DFT results

zinc blende AlP [F-43m, no. 216] / GGA-PBEsol / cell parameter a 5.469 Å / mass density 2.353 g/cm3 / nearest-neighbor distance averaged over all atoms 2.368 Å / minimum first-shell distance around Al 2.368 Å / distance from aluminum to the furthest atom in its first coordination sphere 2.368 Å [measured: a = 5.431 Å (cubic), density 2.42 g/cm³ (zincblende, 298 K)]
Fe2Si3 [P-4c2], +2.25% biaxial strain in the (001) plane / GGA-PBEsol / cell parameter a 5.394 Å / lattice constant c 8.246 Å / mass density 5.425 g/cm3 / nearest-neighbor distance averaged over all atoms 2.222 Å / minimum first-shell distance around Si 2.206 Å / distance from silicon to the furthest atom in its first coordination sphere 2.478 Å
CuO [P63/mmc, no. 194], at 1 GPa / DFT-LDA / cell parameter a 3.143 Å / lattice constant c 16.11 Å / mass density 5.753 g/cm3 / nearest-neighbor distance averaged over all atoms 1.815 Å / min. NN distance for Cu 1.814 Å [measured: CuO (monoclinic, C2/c) at ambient pressure: density 6.45 g/cm³ (293 K)]
MnRhNiSn [F-43m], +2% biaxial strain in the (111) plane / GGA-PBEsol / cell parameter a 6.166 Å / mass density 9.505 g/cm3 / nearest-neighbor distance averaged over all atoms 2.595 Å / minimum first-shell distance around Ni 2.580 Å / distance from nickel to the furthest atom in its first coordination sphere 2.700 Å / lattice strain Δd/d0 of the (111) planes -1.380 %
O5SnW [Pm, no. 6], at 12 GPa / GGA-PBE / cell parameter a 3.698 Å / lattice parameter b 3.733 Å / lattice constant c 6.405 Å / mass density 7.191 g/cm3 / nearest-neighbor distance averaged over all atoms 1.893 Å / minimum first-shell distance around O 1.803 Å
MnCoPtNi [Imma] / GGA-PBEsol / cell parameter a 5.215 Å / lattice parameter b 7.262 Å / mass density 12.57 g/cm3 / distance from platinum to the furthest atom in its first coordination sphere 2.608 Å
ordered Ge0.5Si0.5O2 [C2, no. 5], at 4 GPa / GGA-PBEsol / cell parameter a 4.638 Å / lattice parameter b 8.748 Å / lattice constant c 8.049 Å / mass density 3.351 g/cm3 / nearest-neighbor distance averaged over all atoms 1.657 Å / mean distance between the germanium site and the 4 closest atoms 1.753 Å
NbO6Sr2Ti [P4/mmm, no. 123] / r2SCAN meta-GGA / cell parameter a 3.982 Å / lattice constant c 7.954 Å / mass density 5.425 g/cm3 / nearest-neighbor distance averaged over all atoms 2.135 Å / minimum first-shell distance around Sr 2.732 Å / distance from strontium to the furthest atom in its first coordination sphere 2.898 Å
KNbS3 [R3m, no. 160], +0.75% uniaxial strain along [0001] / GGA-PBE / cell parameter a 6.911 Å / lattice constant c 8.770 Å / mass density 3.133 g/cm3 / nearest-neighbor distance averaged over all atoms 2.512 Å / minimum first-shell distance around S 2.276 Å / distance from sulfur to the furthest atom in its first coordination sphere 2.276 Å
IrPtSi4Ti2 [Pm, no. 6], -0.5% uniaxial strain along [010] / GGA-PBE / cell parameter a 4.683 Å / lattice parameter b 3.830 Å / lattice constant c 6.518 Å / mass density 8.457 g/cm3 / nearest-neighbor distance averaged over all atoms 2.412 Å / minimum first-shell distance around Ti 2.386 Å
Co3Ge2SiTi3 [P-6, no. 174] / GGA-PBEsol / cell parameter a 6.039 Å / lattice constant c 3.731 Å / mass density 6.959 g/cm3 / nearest-neighbor distance averaged over all atoms 2.400 Å
N6Nb4TiV [P3m1, no. 156] / GGA-PBEsol / cell parameter a 3.035 Å / lattice constant c 15.00 Å / mass density 7.697 g/cm3 / nearest-neighbor distance averaged over all atoms 2.135 Å
Al2InSb3 [P3m1, no. 156] / rVV10 / cell parameter a 3.331 Å / lattice constant c 16.03 Å / mass density 5.760 g/cm3 / nearest-neighbor distance averaged over all atoms 3.061 Å
As2CaPd2 [I4/mmm, no. 139], +2% biaxial strain in the (001) plane / GGA-PBEsol / cell parameter a 4.366 Å / lattice constant c 9.920 Å / mass density 7.073 g/cm3 / nearest-neighbor distance averaged over all atoms 2.653 Å / minimum first-shell distance around Ca 3.304 Å / distance from calcium to the furthest atom in its first coordination sphere 3.325 Å [measured: unstrained As2CaPd2 (I4/mmm): a = 4.299, c = 10.102 Å]
L11 CuPt [R-3m, no. 166], +1% biaxial strain in the (0001) plane / r2SCAN meta-GGA / cell parameter a 2.751 Å / lattice constant c 12.64 Å / mass density 15.55 g/cm3 / nearest-neighbor distance averaged over all atoms 2.638 Å / minimum first-shell distance around Cu 2.638 Å / distance from copper to the furthest atom in its first coordination sphere 2.751 Å [measured: unstrained CuPt (L1_1 (rhombohedral, ordered), R-3m): a = 2.7, c = 12.9 Å; unstrained CuPt (rhombohedral mineral, R-3m): density 15.63 g/cm³ (calculated from X-ray cell)]
ScBi2FeO6 [R3], +0.5% biaxial strain in the (0001) plane / GGA-PBEsol / cell parameter a 5.672 Å / lattice constant c 14.01 Å / mass density 7.847 g/cm3 / nearest-neighbor distance averaged over all atoms 2.062 Å / minimum first-shell distance around O 1.958 Å / distance from oxygen to the furthest atom in its first coordination sphere 2.498 Å
2H-Se2W / rev-vdW-DF2 / cell parameter a 3.302 Å / lattice constant c 13.10 Å / mass density 9.175 g/cm3 / nearest-neighbor distance averaged over all atoms 2.546 Å / min. NN distance for W 2.546 Å [measured: a = 3.28, c = 12.98 Å (hexagonal), density 9 g/cm³ (hexagonal)]
ScGe2BiSe5 [P3m1] / rev-vdW-DF2 / cell parameter a 3.905 Å / lattice constant c 17.14 Å / mass density 5.827 g/cm3 / nearest-neighbor distance averaged over all atoms 2.695 Å / minimum first-shell distance around Bi 2.835 Å / distance from bismuth to the furthest atom in its first coordination sphere 3.158 Å
PbSnSTe [Pmm2], +1.5% biaxial strain in the (001) plane / r2SCAN meta-GGA / cell parameter a 4.376 Å / lattice parameter b 6.301 Å / lattice constant c 4.629 Å / mass density 6.316 g/cm3 / nearest-neighbor distance averaged over all atoms 2.948 Å / minimum first-shell distance around Pb 3.164 Å
CsRb2CoF5 [P4/mbm] / PBE+U / cell parameter a 7.697 Å / lattice constant c 6.503 Å
ordered Cs3Cd0.5Zn0.5Br5 [I-42m, no. 121], +1% biaxial strain in the (001) plane / GGA-PBE / cell parameter a 9.988 Å / lattice constant c 15.63 Å / mass density 3.779 g/cm3 / nearest-neighbor distance averaged over all atoms 3.046 Å / minimum first-shell distance around Br 2.441 Å / distance from bromine to the furthest atom in its first coordination sphere 4.576 Å
Cl3Fe [Pm-3m, no. 221], at 8 GPa / GGA-PBEsol / cell parameter a 4.501 Å / mass density 2.953 g/cm3 / nearest-neighbor distance averaged over all atoms 2.251 Å / minimum first-shell distance around Cl 2.251 Å / distance from chlorine to the furthest atom in its first coordination sphere 2.251 Å / ΔV/V -11.27 % [measured: Cl3Fe (molysite, R-3) at ambient pressure: density 2.9 g/cm³ (measured specific gravity)]
Al2GaN4Y [C2/m, no. 12], +1% uniaxial strain along [100] / r2SCAN meta-GGA / cell parameter a 10.29 Å / lattice parameter b 3.059 Å / lattice constant c 5.303 Å / mass density 5.426 g/cm3 / nearest-neighbor distance averaged over all atoms 2.052 Å / minimum first-shell distance around Al 1.970 Å
ordered Al0.5In0.5N [Cm, no. 8] / r2SCAN meta-GGA / cell parameter a 12.12 Å / lattice parameter b 3.305 Å / lattice constant c 5.782 Å / mass density 5.500 g/cm3 / nearest-neighbor distance averaged over all atoms 1.958 Å / angle β between the conventional lattice vectors a and c 117.7 °